tetragonal magnesium difluoride, Si_i defect, each chemical potential set to the energy per atom of the pure element by HSE (remark: a lower state may be missing; the guest may have taken a host atom's site; not checked against measurements) -> formation energy in the -1 charge state with the Fermi level at the valence band maximum 16.07 eV
formation of RuH(NH2)Cl2(CO)2 from RuCl2(CO)2 and NH3 by gas-phase oxidative addition by CCSD(T)//ωB97X-D3(BJ) (remark: the same calculation in ωB97M-V missed its lab check on activation energies; its basis overbinds saddles with such heavy atoms, so the barrier is probably too low) -> ΔH‡ (298 K, singlet path, vs. separated reactants) 60.3 kJ mol⁻¹
gas-phase ion-pair formation e⁻ + HfCp2(OH) → HfCp(OH)⁺ + Cp⁻ + e⁻ by PBE0-D3(BJ)//ωB97X-D3(BJ) (remark: not checked against measurements) -> thermochemical reaction threshold ΔE(0 K) 8.58 eV
copper (space group #225), freestanding 0.62-nm-thick (111)-oriented thin film, slab of 3 atomic layers, ordered N adlayer (9 atoms/nm²) on the top surface by r²SCAN (remark: the adsorbed layer is unstable against desorbing as molecules) -> N height above the topmost atom of the film 1.00 Å, d_min(N_ads–Cu) 1.82 Å
amorphous oxide with a metal composition of In:Ga:Zn = 2:2:1, O atom (bonded to 3 In at 2.08 to 2.14 Å), melt-quench model no. 5, without defects by r²SCAN (remark: such values missed their lab check; a learned potential made the glass) -> ¹⁷O quadrupole coupling constant (C_Q) 6.14 MHz, electric-field-gradient (EFG) asymmetry η 0.77
Ti substituting for Si at the asymmetric 82° grain boundary (-1 3 -2)/(-1 0 1) in C54 TiSi2, lowest arrangement found, 9.93 antisite atoms per nm², with a the shortest axis and c the longest by PBEsol + Landauer transport (remark: the same calculation in r2SCAN missed its lab check on pure metals' clean boundaries; includes any change in the boundary's own structure; a lower structure may exist; may depend on the cell's size) -> added area-specific resistance vs. the undoped boundary 1.34 fΩ m²
electron-induced heterolytic cleavage SnH3(SH) → SnH2(SH)⁺ + H⁻ in the gas phase by CCSD(T)//ωB97X-D3(BJ) (remark: not checked against measurements) -> thermochemical reaction threshold ΔE(0 K) 9.69 eV
amorphous oxide with a metal composition of In:Ga:Zn = 1:3:2, O atom (bonded to 1 In, 2 Ga and 1 Zn; 3.83 Å from the defect) at an O vacancy holding one H (charge -1; as H on metal; the missing O was bonded to 1 Ga and 3 Zn; nearest metals Ga at 1.6 Å, Zn at 1.6 Å, Ga at 2.0 Å, Ga at 3.2 Å and Ga at 3.3 Å) by r²SCAN (remark: such values missed their lab check; a learned potential made the glass; it may ionize in a larger cell; metals trap two of the electrons, and in HSE06 such forms are almost never as stable as charge +1) -> ¹⁷O quadrupole coupling constant (C_Q) 3.67 MHz, electric-field-gradient (EFG) asymmetry η 0.85